Simulation summary

| compound | space group | system | method | distance between C and its nearest neighbor Al in the -1 charge state [Å] | C dopant offset from the lattice site at q = -1 [Å] |
|---|---|---|---|---|---|
| ordered AlSb0.125As0.875 | F-43m | substitutional carbon on the antimony site (C_{Sb}), chemically ordered alloy | HSE06 | 2.01 | 0.01 |